Relaxed structures from a DFT study of CH3O adsorbed on Ru(10-15) precovered with 1.8 (Cp) per nm²

They can include metastable forms and reference structures, such as a clean host or a free molecule. Learned potentials proposed many of the starting structures, and made any amorphous part.

A slab (C16H18ORu100), relaxed in rev-vdW-DF2 with the first 50 atoms held:
135
Lattice="14.2115 0 0 -6.4626 11.9131 0 0 0 25" pbc="T T F"
Ru 7.378 0.919 6
Ru 6.086 3.301 6
Ru 4.793 5.684 6
Ru 3.501 8.067 6
Ru 2.208 10.449 6
Ru 0.273 0.148 6.134
Ru -1.02 2.53 6.134
Ru -2.312 4.913 6.134
Ru -3.605 7.296 6.134
Ru -4.897 9.678 6.134
Ru 4.793 1.058 6.803
Ru 3.501 3.441 6.803
Ru 2.208 5.824 6.803
Ru 0.916 8.206 6.803
Ru -0.377 10.589 6.803
Ru 11.899 0.287 6.937
Ru 10.607 2.67 6.937
Ru 9.314 5.053 6.937
Ru 8.022 7.435 6.937
Ru 6.729 9.818 6.937
Ru 2.208 1.198 7.607
Ru 0.916 3.581 7.607
Ru -0.377 5.963 7.607
Ru -1.669 8.346 7.607
Ru -2.962 10.729 7.607
Ru 9.314 0.427 7.741
Ru 8.022 2.81 7.741
Ru 6.729 5.192 7.741
Ru 5.437 7.575 7.741
Ru 4.144 9.957 7.741
Ru -0.377 1.338 8.411
Ru -1.669 3.72 8.411
Ru -2.962 6.103 8.411
Ru -4.254 8.485 8.411
Ru -5.547 10.868 8.411
Ru 6.729 0.567 8.544
Ru 5.437 2.949 8.544
Ru 4.144 5.332 8.544
Ru 2.852 7.714 8.544
Ru 1.559 10.097 8.544
Ru 11.25 1.477 9.214
Ru 9.957 3.86 9.214
Ru 8.665 6.242 9.214
Ru 7.372 8.625 9.214
Ru 6.08 11.008 9.214
Ru 4.144 0.706 9.348
Ru 2.852 3.089 9.348
Ru 1.559 5.471 9.348
Ru 0.267 7.854 9.348
Ru -1.026 10.237 9.348
Ru 8.672 1.626 10.01
Ru 7.383 4 10.016
Ru 6.084 6.383 10.01
Ru 4.787 8.766 10.018
Ru 3.498 11.15 10.007
Ru 1.572 0.846 10.133
Ru 0.275 3.235 10.115
Ru -1.019 5.613 10.127
Ru -2.309 7.996 10.116
Ru -3.598 10.384 10.134
Ru 6.086 1.752 10.797
Ru 4.781 4.144 10.795
Ru 3.503 6.524 10.777
Ru 2.203 8.909 10.782
Ru 0.913 11.292 10.785
Ru 13.185 0.983 10.93
Ru 9.307 8.136 10.927
Ru 8.003 10.512 10.949
Ru 11.89 3.353 10.952
Ru 10.584 5.751 10.952
Ru 3.478 1.894 11.61
Ru 2.191 4.266 11.641
Ru 0.869 6.636 11.607
Ru -0.4 9.032 11.638
Ru 10.578 1.113 11.72
Ru 9.291 3.495 11.734
Ru 7.985 5.876 11.732
Ru 6.704 8.271 11.697
Ru 5.421 10.642 11.697
Ru -1.689 11.429 11.661
Ru 0.91 2.044 12.312
Ru -0.425 4.425 12.331
Ru -1.687 6.765 12.325
Ru -2.962 9.175 12.317
Ru -4.291 11.556 12.335
Ru 7.966 1.248 12.479
Ru 6.713 3.642 12.457
Ru 5.414 5.963 12.466
Ru 2.794 10.8 12.459
Ru 4.128 8.417 12.555
Ru 11.303 4.59 13.083
Ru 8.739 9.31 13.129
Ru 7.394 11.781 13.134
Ru 12.598 2.208 13.157
Ru 2.866 6.154 13.238
Ru 10.016 6.975 13.154
Ru 1.541 8.553 13.239
Ru 0.303 10.987 13.215
Ru 5.511 1.358 13.289
Ru 4.152 3.838 13.278
C 4.621 7.894 14.736
C 3.9 9.127 14.746
O 4.617 2.485 14.774
H 5.703 7.816 14.833
H 4.364 10.106 14.849
H 10.761 0.599 14.992
C 11.815 0.873 15.02
H 2.797 1.478 14.998
H 7.794 6.338 15.114
C 3.697 6.805 15.105
C 8.583 7.087 15.081
C -3.554 8.068 15.139
C 8.361 8.533 15.12
C 2.501 8.858 15.123
C -4.547 9.155 15.137
C 6.462 11.837 15.091
C -0.076 0.706 15.177
C -0.478 2.123 15.199
C 12.303 2.191 15.293
C 9.972 6.818 15.303
C 2.385 7.413 15.268
H -2.488 8.22 15.308
H 0.199 2.945 15.421
H 6.343 10.813 15.449
H 7.442 8.978 15.506
H -4.317 10.151 15.519
H 0.869 0.36 15.594
C 3.595 1.933 15.61
H 11.708 3.042 15.627
H 4.03 5.937 15.679
H 10.404 5.881 15.653
H 1.919 9.566 15.718
H 1.556 6.928 15.782
H 3.168 2.737 16.233
H 4.043 1.167 16.264

A slab (C16H18ORu100), relaxed in rev-vdW-DF2 with the first 50 atoms held:
135
Lattice="14.2115 0 0 -6.4626 11.9131 0 0 0 25" pbc="T T F"
Ru 7.378 0.919 6
Ru 6.086 3.301 6
Ru 4.793 5.684 6
Ru 3.501 8.067 6
Ru 2.208 10.449 6
Ru 0.273 0.148 6.134
Ru -1.02 2.53 6.134
Ru -2.312 4.913 6.134
Ru -3.605 7.296 6.134
Ru -4.897 9.678 6.134
Ru 4.793 1.058 6.803
Ru 3.501 3.441 6.803
Ru 2.208 5.824 6.803
Ru 0.916 8.206 6.803
Ru -0.377 10.589 6.803
Ru 11.899 0.287 6.937
Ru 10.607 2.67 6.937
Ru 9.314 5.053 6.937
Ru 8.022 7.435 6.937
Ru 6.729 9.818 6.937
Ru 2.208 1.198 7.607
Ru 0.916 3.581 7.607
Ru -0.377 5.963 7.607
Ru -1.669 8.346 7.607
Ru -2.962 10.729 7.607
Ru 9.314 0.427 7.741
Ru 8.022 2.81 7.741
Ru 6.729 5.192 7.741
Ru 5.437 7.575 7.741
Ru 4.144 9.957 7.741
Ru -0.377 1.338 8.411
Ru -1.669 3.72 8.411
Ru -2.962 6.103 8.411
Ru -4.254 8.485 8.411
Ru -5.547 10.868 8.411
Ru 6.729 0.567 8.544
Ru 5.437 2.949 8.544
Ru 4.144 5.332 8.544
Ru 2.852 7.714 8.544
Ru 1.559 10.097 8.544
Ru 11.25 1.477 9.214
Ru 9.957 3.86 9.214
Ru 8.665 6.242 9.214
Ru 7.372 8.625 9.214
Ru 6.08 11.008 9.214
Ru 4.144 0.706 9.348
Ru 2.852 3.089 9.348
Ru 1.559 5.471 9.348
Ru 0.267 7.854 9.348
Ru -1.026 10.237 9.348
Ru 8.674 1.62 10.012
Ru 7.373 4 10.02
Ru 6.085 6.383 10.012
Ru 4.787 8.768 10.002
Ru 3.504 11.153 10.009
Ru 1.561 0.851 10.113
Ru 0.277 3.23 10.13
Ru -1.017 5.62 10.122
Ru -2.311 8.001 10.133
Ru -3.601 10.377 10.131
Ru 6.081 1.758 10.787
Ru 4.791 4.144 10.78
Ru 3.492 6.513 10.795
Ru 2.192 8.912 10.8
Ru 0.916 11.289 10.785
Ru 11.88 3.356 10.921
Ru 10.589 5.735 10.907
Ru 9.292 8.131 10.932
Ru 8.006 10.512 10.934
Ru 13.178 0.971 10.952
Ru 3.448 1.879 11.617
Ru 2.179 4.275 11.636
Ru 0.902 6.659 11.605
Ru -1.701 11.414 11.64
Ru 10.587 1.114 11.735
Ru 9.289 3.502 11.73
Ru 8 5.884 11.724
Ru 6.692 8.249 11.719
Ru -0.385 9.029 11.658
Ru 5.398 10.642 11.72
Ru 0.866 2.034 12.332
Ru -0.392 4.381 12.31
Ru -3.012 9.192 12.324
Ru -4.267 11.572 12.311
Ru -1.704 6.781 12.426
Ru 7.998 1.222 12.46
Ru 5.359 6.052 12.468
Ru 4.131 8.406 12.451
Ru 2.799 10.76 12.479
Ru 6.724 3.638 12.56
Ru 12.585 2.217 13.075
Ru 11.249 4.534 13.102
Ru 9.933 6.927 13.096
Ru 8.697 9.395 13.129
Ru 5.441 1.389 13.244
Ru 4.141 3.808 13.245
Ru 0.321 10.937 13.214
Ru 7.424 11.74 13.158
Ru 2.895 6.163 13.276
Ru 1.585 8.644 13.292
C 7.241 3.087 14.746
C -1.265 6.21 14.676
C -2.011 7.423 14.689
H 8.323 2.98 14.836
C 6.557 4.338 14.752
H 7.052 5.306 14.844
H -0.18 6.162 14.777
O 2.05 7.296 14.799
H -1.56 8.413 14.786
C -2.175 5.101 15.014
C -3.412 7.122 15.03
H 5.682 9.925 15.009
C 6.287 2.023 15.111
C 5.147 4.107 15.114
C 7.88 9.419 15.13
C 6.71 10.281 15.054
C 10.712 5.673 15.171
C -5.18 10.291 15.165
C -5.68 11.675 15.188
C 4.991 2.666 15.268
C 7.098 11.639 15.288
H 1.404 0.625 15.423
H 7.833 8.383 15.471
H -4.185 10.03 15.526
H 12.903 0.53 15.618
H -1.833 4.215 15.556
H -4.017 7.804 15.632
H 6.595 1.15 15.691
H 4.578 4.832 15.703
H 9.886 5.169 15.673
H 4.151 2.208 15.791
H 3.712 8.119 15.778
C 2.738 7.652 16.002
H 2.899 6.742 16.603
H 2.118 8.359 16.576

A slab (C16H18ORu100), relaxed in rev-vdW-DF2 with the first 50 atoms held:
135
Lattice="14.2115 0 0 -6.4626 11.9131 0 0 0 25" pbc="T T F"
Ru 7.378 0.919 6
Ru 6.086 3.301 6
Ru 4.793 5.684 6
Ru 3.501 8.067 6
Ru 2.208 10.449 6
Ru 0.273 0.148 6.134
Ru -1.02 2.53 6.134
Ru -2.312 4.913 6.134
Ru -3.605 7.296 6.134
Ru -4.897 9.678 6.134
Ru 4.793 1.058 6.803
Ru 3.501 3.441 6.803
Ru 2.208 5.824 6.803
Ru 0.916 8.206 6.803
Ru -0.377 10.589 6.803
Ru 11.899 0.287 6.937
Ru 10.607 2.67 6.937
Ru 9.314 5.053 6.937
Ru 8.022 7.435 6.937
Ru 6.729 9.818 6.937
Ru 2.208 1.198 7.607
Ru 0.916 3.581 7.607
Ru -0.377 5.963 7.607
Ru -1.669 8.346 7.607
Ru -2.962 10.729 7.607
Ru 9.314 0.427 7.741
Ru 8.022 2.81 7.741
Ru 6.729 5.192 7.741
Ru 5.437 7.575 7.741
Ru 4.144 9.957 7.741
Ru -0.377 1.338 8.411
Ru -1.669 3.72 8.411
Ru -2.962 6.103 8.411
Ru -4.254 8.485 8.411
Ru -5.547 10.868 8.411
Ru 6.729 0.567 8.544
Ru 5.437 2.949 8.544
Ru 4.144 5.332 8.544
Ru 2.852 7.714 8.544
Ru 1.559 10.097 8.544
Ru 11.25 1.477 9.214
Ru 9.957 3.86 9.214
Ru 8.665 6.242 9.214
Ru 7.372 8.625 9.214
Ru 6.08 11.008 9.214
Ru 4.144 0.706 9.348
Ru 2.852 3.089 9.348
Ru 1.559 5.471 9.348
Ru 0.267 7.854 9.348
Ru -1.026 10.237 9.348
Ru 8.671 1.627 10.008
Ru 7.381 3.998 10.012
Ru 6.087 6.386 10.01
Ru 4.789 8.767 10.019
Ru 3.499 11.149 10.006
Ru 1.573 0.856 10.133
Ru 0.273 3.235 10.114
Ru -1.015 5.611 10.127
Ru -2.312 8.002 10.117
Ru -3.598 10.382 10.125
Ru 6.084 1.747 10.798
Ru 4.78 4.146 10.795
Ru 3.503 6.524 10.779
Ru 2.201 8.908 10.782
Ru 0.914 11.293 10.785
Ru 13.186 0.984 10.929
Ru 11.889 3.353 10.949
Ru 10.581 5.737 10.927
Ru 9.307 8.129 10.918
Ru 7.999 10.519 10.936
Ru 3.481 1.899 11.61
Ru 2.188 4.268 11.646
Ru 0.868 6.636 11.61
Ru -0.403 9.036 11.642
Ru 10.574 1.115 11.717
Ru 9.289 3.493 11.735
Ru 7.977 5.882 11.739
Ru 6.712 8.261 11.714
Ru 5.421 10.647 11.699
Ru -1.687 11.428 11.666
Ru 0.912 2.042 12.314
Ru -0.43 4.424 12.333
Ru -1.697 6.75 12.313
Ru -4.304 11.581 12.322
Ru -2.981 9.149 12.38
Ru 7.969 1.249 12.478
Ru 6.716 3.644 12.456
Ru 5.417 5.966 12.464
Ru 2.799 10.799 12.457
Ru 4.133 8.418 12.554
Ru 11.289 4.588 13.079
Ru 9.98 6.959 13.12
Ru 8.72 9.351 13.114
Ru 7.389 11.787 13.134
Ru 12.591 2.21 13.154
Ru 2.87 6.158 13.242
Ru 1.542 8.556 13.238
Ru 0.309 10.994 13.215
Ru 5.512 1.356 13.289
Ru 4.15 3.841 13.279
C -2.945 9.077 14.615
C 4.64 7.914 14.736
C 3.904 9.138 14.743
O 4.621 2.486 14.771
H 5.725 7.849 14.831
H 4.358 10.122 14.843
H -1.965 9.507 14.853
C -4.18 9.833 14.884
H 10.736 0.603 14.978
C 11.789 0.88 15.014
H 2.765 1.55 15.01
C -3.257 7.671 14.966
C 3.724 6.816 15.102
C 2.508 8.857 15.119
H -4.165 10.899 15.112
C 6.439 11.847 15.09
C -0.104 0.722 15.18
C -0.512 2.137 15.2
C 12.269 2.2 15.288
H -2.496 6.965 15.299
C 2.406 7.41 15.266
C 9.562 7.58 15.288
C 8.987 8.923 15.265
H 0.163 2.961 15.428
H 6.326 10.82 15.442
H 0.835 0.384 15.617
C 3.6 1.945 15.616
H 11.668 3.049 15.614
H 4.066 5.948 15.672
H 1.923 9.559 15.719
H 9.076 6.728 15.765
H 1.584 6.919 15.786
H 8.073 9.194 15.796
H 4.031 1.135 16.227
H 3.225 2.741 16.281

A slab (C16H18ORu100), relaxed in rev-vdW-DF2 with the first 50 atoms held:
135
Lattice="14.2115 0 0 -6.4626 11.9131 0 0 0 25" pbc="T T F"
Ru 7.378 0.919 6
Ru 6.086 3.301 6
Ru 4.793 5.684 6
Ru 3.501 8.067 6
Ru 2.208 10.449 6
Ru 0.273 0.148 6.134
Ru -1.02 2.53 6.134
Ru -2.312 4.913 6.134
Ru -3.605 7.296 6.134
Ru -4.897 9.678 6.134
Ru 4.793 1.058 6.803
Ru 3.501 3.441 6.803
Ru 2.208 5.824 6.803
Ru 0.916 8.206 6.803
Ru -0.377 10.589 6.803
Ru 11.899 0.287 6.937
Ru 10.607 2.67 6.937
Ru 9.314 5.053 6.937
Ru 8.022 7.435 6.937
Ru 6.729 9.818 6.937
Ru 2.208 1.198 7.607
Ru 0.916 3.581 7.607
Ru -0.377 5.963 7.607
Ru -1.669 8.346 7.607
Ru -2.962 10.729 7.607
Ru 9.314 0.427 7.741
Ru 8.022 2.81 7.741
Ru 6.729 5.192 7.741
Ru 5.437 7.575 7.741
Ru 4.144 9.957 7.741
Ru -0.377 1.338 8.411
Ru -1.669 3.72 8.411
Ru -2.962 6.103 8.411
Ru -4.254 8.485 8.411
Ru -5.547 10.868 8.411
Ru 6.729 0.567 8.544
Ru 5.437 2.949 8.544
Ru 4.144 5.332 8.544
Ru 2.852 7.714 8.544
Ru 1.559 10.097 8.544
Ru 11.25 1.477 9.214
Ru 9.957 3.86 9.214
Ru 8.665 6.242 9.214
Ru 7.372 8.625 9.214
Ru 6.08 11.008 9.214
Ru 4.144 0.706 9.348
Ru 2.852 3.089 9.348
Ru 1.559 5.471 9.348
Ru 0.267 7.854 9.348
Ru -1.026 10.237 9.348
Ru 8.666 1.618 10.009
Ru 7.374 4.004 10.011
Ru 6.087 6.384 10.003
Ru 4.792 8.772 10.01
Ru 3.502 11.147 10.026
Ru 1.576 0.849 10.128
Ru 0.275 3.243 10.119
Ru -1.023 5.615 10.13
Ru -2.311 7.993 10.133
Ru -3.604 10.382 10.115
Ru 6.082 1.752 10.795
Ru 4.782 4.148 10.8
Ru 3.501 6.524 10.784
Ru 2.205 8.903 10.783
Ru 0.911 11.293 10.78
Ru 13.172 0.973 10.919
Ru 11.883 3.351 10.908
Ru 10.578 5.747 10.932
Ru 9.304 8.136 10.931
Ru 8.008 10.502 10.95
Ru 3.483 1.888 11.608
Ru 0.889 6.641 11.642
Ru -0.43 9.021 11.611
Ru -1.7 11.426 11.647
Ru 10.576 1.125 11.731
Ru 9.278 3.486 11.743
Ru 2.198 4.278 11.665
Ru 7.986 5.871 11.719
Ru 6.698 8.265 11.714
Ru 5.43 10.647 11.722
Ru 0.907 1.999 12.301
Ru -1.721 6.804 12.323
Ru -2.974 9.188 12.315
Ru -4.303 11.568 12.328
Ru -0.427 4.399 12.435
Ru 7.951 1.284 12.469
Ru 6.715 3.643 12.456
Ru 5.393 5.998 12.478
Ru 4.12 8.376 12.456
Ru 2.843 10.789 12.556
Ru 12.547 2.146 13.105
Ru 11.212 4.535 13.096
Ru 9.983 7.014 13.128
Ru 7.424 11.754 13.074
Ru 2.924 6.183 13.215
Ru 1.558 8.534 13.24
Ru 8.716 9.363 13.158
Ru 0.261 10.952 13.241
Ru 5.478 1.381 13.28
Ru 4.142 3.881 13.29
C 0.008 3.853 14.675
C -0.754 5.055 14.695
C 3.35 10.231 14.744
C 2.679 11.49 14.744
H 9.648 0.538 14.839
O 4.583 2.505 14.767
H 1.095 3.817 14.76
H -0.32 6.052 14.786
H 4.431 10.118 14.842
H 2.758 1.502 15.034
C -0.882 2.728 15.016
C -2.148 4.731 15.037
H 6.973 7.522 15.016
C 9.167 7.02 15.131
C 8 7.883 15.057
C 2.385 9.178 15.111
C 1.266 11.275 15.108
C 11.998 3.281 15.175
C -3.891 7.889 15.168
C -4.387 9.274 15.191
C 8.391 9.24 15.288
C 1.095 9.836 15.264
H -3.764 10.134 15.43
H 9.115 5.979 15.454
H -2.897 7.625 15.528
H -0.526 1.849 15.558
C 3.58 1.947 15.624
H -2.767 5.401 15.638
H 7.738 10.045 15.626
H 7.168 0.096 15.692
H 11.176 2.765 15.67
H 2.684 8.307 15.699
H 0.252 9.388 15.791
H 4.041 1.168 16.254
H 3.182 2.745 16.273
